6-layer WSe2 multilayer with the stacking sequence AbA CaC AbA CaC AbA BcB, stacking written from the bottom layer up, anion sites capitalized
functional: HSE06 on r²SCAN+rVV10 geometries
remark: not checked against measurements
share of the valence band maximum on layer 6 from the bottom: 6 %
conduction band minimum relative to the vacuum above (at 0.56 of the way from Γ to K): -3.675 eV
share of the conduction band minimum on layer 1 from the bottom: 6 %
share of the conduction band minimum on layer 2 from the bottom: 21 %
share of the conduction band minimum on layer 3 from the bottom: 26 %
share of the conduction band minimum on layer 4 from the bottom: 29 %

clean hexagonal La2O3(0001), O atom (in CHO2; bonded to C, and to La of the surface; accepting an H bond from O) of reacted HCOOH (split into CHO2 (on La) and H (on O)), surface coverage 0.83 nm⁻²
functional: r²SCAN ΔSCF on r²SCAN+rVV10 geometries
remark: its lab check passed, but had no case like this; the substrate's O line converged slowly; other products may be lower; a little less sure, as it converged slowly
core-level O 1s binding-energy shift (relative to the substrate's own line): 3.26 eV
final-state (screening) part of the O 1s shift (relative to the substrate's own line): 1.64 eV

amorphous Nb2O5, reaction Nb-O + NH3 → Nb-NH2 + H-O of one molecule with one Nb-O bond, at one 2.05 Å bond picked as typical, with the attacked Nb bonded to 7 O, and the leaving O to 2 Nb at an angle of 110° to the bond
functional: PBE0-D3(BJ) on r²SCAN+rVV10 geometries
remark: barely checked against measurements; a learned potential made the glass; other bonds change too; probably about 0.2 eV too low, to judge by coupled cluster on molecules; the search is unsure in glasses with a metal; includes the molecule's move from another atom, where it may react more easily; the attacked bond doesn't fully break
activation barrier (from the molecule's lowest state beside the bond): 2.00 eV

single Ta adatom on the Pt(100) surface
functional: transition-state theory on RPBE with r²SCAN+rVV10's prefactor
remark: the same calculation in r2SCAN+rVV10 missed its lab check on barriers; the adatom is metastable, as it's lower once it enters or rearranges the surface; the prefactor is assumed, and may be tenfold off; only a scale, as the barrier is under 3 kT
rate per path of exchange with a surface atom (25 °C): 4.5e+11 s⁻¹
rate per path of exchange with a surface atom (100 °C): 6.4e+11 s⁻¹
rate per path of exchange with a surface atom (250 °C): 9.7e+11 s⁻¹
rate per path of exchange with a surface atom (400 °C): 1.2e+12 s⁻¹

amorphous Si2N2O, reaction Si-N + H2S → Si-SH + H-N of one molecule with one Si-N bond, at one 1.73 Å bond picked as typical, with the attacked Si bonded to 1 O and 3 N, and the leaving N to 3 Si at angles of 108° and 111° to the bond
functional: r²SCAN+rVV10
remark: a learned potential made the glass
zero-point correction to the energy of the molecule beside the bond before it reacts (relative to the free gas and the empty glass): 0.10 eV

zinc-blende GaAs (#216), interstitial sulfur (S_i) diffusion, path: the lowest for long-range travel, charge 0
functional: PBEsol
remark: the same calculation in r2SCAN missed its lab check
lowest principal value of the saddle's elastic dipole less the ground state's orientation average (positive if it expands the crystal): -4.5 eV
middle principal value of the saddle's elastic dipole less the ground state's orientation average (positive if it expands the crystal): 3.9 eV
highest principal value of the saddle's elastic dipole less the ground state's orientation average (positive if it expands the crystal): 5.3 eV

(Be, Si)-codoped w-GaN with Be on 4.17% and Si on 4.17% of cation sites, unstressed, one Ga44Be2Si2N48 SQS, +P to −P along the lowest unconstrained path located, 48 f.u. switched
functional: HSE06 on r²SCAN+rVV10 geometries
calculated band gap (at the transition state): 3.26 eV

aqueous H3PO4 etching of the Hf–O bond of Hf(OH)3-OTi(OH)3 (cluster model of doped/mixed HfO2), with 3 extra explicit water molecules and 1 M etchant, route where the new group first attaches to the metal
functional: ωB97M-V/SMD//B3LYP-D4
remark: this method missed its lab check; the metal has fewer neighbors than in many solids, so may react far more easily than its film; the metal may hold too few waters; ωB97M-V's barriers on metals are below measured ones; forms with a further bridge, which can be much lower, were left out
gas-phase electronic part of the Gibbs energy barrier at 25 °C: 96.9 kJ/mol
continuum solvation part of the Gibbs energy barrier at 25 °C: -47.4 kJ/mol
zero-point part of the Gibbs energy barrier at 25 °C: 11.2 kJ/mol
thermal enthalpy part of the Gibbs energy barrier at 25 °C: -6.6 kJ/mol
entropic (-TΔS) part of the Gibbs energy barrier at 25 °C: 14.0 kJ/mol

beta-Ga2O3, pair made of a substitutional indium impurity at the gallium site and a gallium-site vacancy (In_Ga–V_Ga), q = -3, on the Ga site (4 O, 1.84–1.87 Å), the Ga site (4 O, 1.84–1.87 Å), the Ga site (4 O, 1.84–1.87 Å) and the Ga site (6 O, 1.94–2.08 Å)
functional: r2SCAN
Bader charge of O (one atom 2.8 Å from the defect's centre): -1.29 e
Bader charge of O (mean over 2 atoms 3.0 Å from the defect's centre): -1.30 e
Bader charge of O (mean over 2 atoms 3.4 Å from the defect's centre): -1.30 e
Bader charge of O (one atom 3.9 Å from the defect's centre): -1.29 e
Bader charge of O (one atom 5.0 Å from the defect's centre): -1.27 e
Bader charge of O (one atom 5.5 Å from the defect's centre): -1.27 e

C_Si–H complex near the SiO2/4H-SiC(11-20) interface, depth 6.8 Å in 4H-SiC, interface 1
functional: TASK
remark: one site in one model; the same calculation in HSE06 missed its lab check
transition level above valence band of 4H-SiC (+1/0): 1.25 eV
transition level above valence band of 4H-SiC (0/-1): 2.30 eV

RhCl(PF3)2* → Rh(PF3)2* + Cl* on Rh(111) precovered with 10.2 O/nm², slab area 1.57 × 10⁻¹⁴ cm² per cell
functional: harmonic transition-state theory on rev-vdW-DF2
remark: this method missed its lab check on clean surfaces' barriers; the barrier may be too high, as the path starts above the reactants' lowest state; may be too fast, as any rise to the separated fragments isn't counted
log10 of the forward rate constant in s⁻¹ (200 °C): 4.6
log10 of the forward rate constant in s⁻¹ (300 °C): 6.1
log10 of the forward rate constant in s⁻¹ (400 °C): 7.1
log10 of the reaction probability per collision from the gas (300 °C, if the layer doesn't block it): 0.0

diffusion of the pair of substitutional Sb and a vacancy on Si sites along the (110) twin boundary in MnP-type NiSi
functional: r2SCAN
remark: not checked against measurements
segregation energy from the same defect in bulk NiSi (negative if bound): -0.89 eV

diamond cubic Si (Fd-3m), In on Si's site next to interstitial Fe, in its lowest form at each charge
functional: DD-r²SCAN
relaxation volume (charge +1, Fermi level at the valence band top): 17.0 Å³
relaxation volume (charge +1, Fermi level at the conduction band bottom): 14.3 Å³
slope of the formation energy with tensile biaxial strain in the (001) plane (charge +1, Fermi level at the valence band top, minimum over orientations): -146 meV/%
slope of the formation energy with tensile biaxial strain in the (001) plane (charge +1, Fermi level at the valence band top, maximum over orientations): -107 meV/%
slope of the formation energy with tensile strain under uniaxial stress along [110] (charge +1, Fermi level at the valence band top, minimum over orientations): -78 meV/%
slope of the formation energy with tensile strain under uniaxial stress along [110] (charge +1, Fermi level at the valence band top, maximum over orientations): -22 meV/%

wurtzite GaN (P63mc), Sc on Ga's site next to Zn on Ga's site, charge 0, spin 1/2, about Cs symmetry, nucleus: Sc with 4 N at 2.06 Å, part of the defect, 5.05 Å from the atom with the most spin
functional: r²SCAN on HSE06 geometries
net spin on the atom (in its Voronoi cell): 0.010 electrons

product complex of the gas-phase ligand exchange VOCl3 + Al(N(CH3)2)3 → VO(N(CH3)2)Cl2 + Al(N(CH3)2)2Cl, spin-zero state
functional: ωB97X-D3(BJ)
Al-Cl distance (bond that the reaction forms): 2.13 Å
Al-Cl Mayer bond order (bond that the reaction forms): 1.16

unpassivated (110) face of rutile-structured TiO2, ordered monolayer of the thiol C10H5F17S (R-SH → RS* + H*, R = 1H,1H,2H,2H-perfluorodecyl, H* on a surface anion), packing density 2.09 molecules/nm², 2 per supercell
functional: rev-vdW-DF2
remark: sensitive to the slab's thickness
number of gauche bonds in the tails: 0 per cell
mean number of bonds to the surface: 1 per molecule
mean bond length from the molecule's S to the surface's Ti: 2.37 Å

extra Pb atom in organosilicate glass (SiCOH) whose bridges are one-quarter CH2, in charge state 0, mean value across supercells
functional: PBEsol on r²SCAN geometries
remark: not checked against measurements; the glass is a bond-switching model; a lower path may be missing
barrier to migrate 10 Å from its lowest site: 1.77 eV

MnCl2(10-14), reaction Mn* + 2 Cl* + 2 C2H6(g) → Mn vacancy + Mn(C2H5)2(g) + 2 HCl(g) at a top Mn atom (originally bonded to 5 Cl), periodic surface cell, 1.58 nm² in area
functional: ωB97M-V//r²SCAN+rVV10
remark: r2SCAN+rVV10 missed its lab check on which materials etch
overall reaction energy per atom removed: 7.76 eV

Ge(110), with one H on each top Ge atom, etch step (*Ge)(*GeH)2Ge• + CF4(g) → (*Ge)(*GeH)2GeF + CF3(g) (the dangling bond taking F from CF4), 1.36 nm² cell
functional: r²SCAN+rVV10
remark: not checked against measurements
adsorption energy before reaction (negative if bound): -0.13 eV
reaction energy (from the separated reactants to the separated products): 0.64 eV
reaction energy (from the separated reactants to the adsorbed products, before desorption): 0.43 eV
desorption energy of the gaseous product: 0.20 eV

Mo(321) with adsorbed Mo(C6H6)2
functional: optB88-vdW//rev-vdW-DF2
remark: the same calculation in rev-vdW-DF2 missed its lab check; an adsorbate's ring lies on the surface, and has nearly left its metal
adsorption energy (negative if bound): -5.04 eV

NiGe (Pnma), MnP-type structure, axes b < a < c, in tension along [100], other stresses relaxed
functional: PBEsol
true tensile stress (at 15% tensile strain): 9.22 GPa
true tensile stress (at 17.5% tensile strain): 10.6 GPa
true tensile stress (at 20% tensile strain): 11.9 GPa
true tensile stress (at 22.5% tensile strain): 12.7 GPa
true tensile stress (at 25% tensile strain): 13.0 GPa
true tensile stress (at 26.2% tensile strain): 12.7 GPa

HfO2 (Pca21), Lu on Hf's site, charge +1, spin 1, about C1 symmetry, nucleus: O with 2 Hf at 2.02 to 2.13 Å and 1 Lu at 2.39 Å, 2.96 Å from the atom with the most spin
functional: PBEsol on HSE06 geometries
remark: a lower, rearranged state exists; the electron may be partly the host's own
isotropic ¹⁷O hyperfine coupling a: -11.4 MHz
axial ¹⁷O hyperfine coupling b (A∥ = a + 2b): -26.3 MHz
quadrupole coupling eQVzz/h of ¹⁷O: -5.28 MHz
net spin on the atom (in its Voronoi cell): 0.355 electrons

decomposition of adsorbed TaF5 to adsorbed TaF4 and adsorbed F on silicon-terminated TaSi2(10-12) with 11.8 preadsorbed silicon atoms per square nanometer, slab area 1.53 × 10⁻¹⁴ cm² per cell
functional: rev-vdW-DF2
remark: this method missed its lab check on clean surfaces' barriers
activation barrier from the adsorbed reactant: 0.19 eV
energy of the transition state relative to the gas-phase reactant: -0.63 eV
energy of the transition state less that on the clean surface, both relative to the gas: -0.31 eV

Ru(0001) with one fcc-bound H atom per top-layer Ru atom, C atom (in a molecule with no bond to the surface; bonded to 3 H and Si; one of 3 alike) of intact adsorbed SiMe3(NEt2), surface coverage 0.99 nm⁻²
functional: RPBE ΔSCF on r²SCAN+rVV10 geometries
remark: not checked against measurements; at best metastable, as a reacted form is lower; the hole is probably overscreened in this small cell; a charge-transfer final state, so the main line may lie higher
core-level C 1s binding-energy shift (relative to C bonded to 3 H and Si in gaseous SiMe3(NEt2), after adding the adsorbate-free surface's work function): -0.24 eV